Computed values

## Ni<sub>2</sub>Ag<sub>2</sub>In<sub>5</sub>Bi (space group P3m1, No. 156), under biaxial strain of +3% in the (0001) plane, other dimensions fixed
DFT (r2SCAN) results
density of states within about 0.2 eV of the Fermi level: 0.474 states/eV per atom
energy relative to the unstrained cell: 19.31 meV/atom
mean in-plane stress, positive in tension: 4.424 GPa

## RhCu<sub>3</sub>Al<sub>3</sub> (space group R3m, No. 160)
DFT (LDA) results
density of states within about 0.2 eV of the Fermi level: 0.396 states/eV per atom

## V3Cr5 (space group P4/mmm), +1% biaxial strain in the (110) plane
DFT (r2SCAN) results
density of states within about 0.2 eV of the Fermi level: 0.601 states/eV per atom
mean in-plane stress, positive in tension: 3.600 GPa

## MnNi<sub>5</sub> (space group C2/m, No. 12)
DFT-PBEsol results
density of states within about 0.2 eV of the Fermi level: 1.354 states/eV per atom
spin polarisation near the Fermi level: -28.46 %
largest spin moment on one atom: 2.768 μB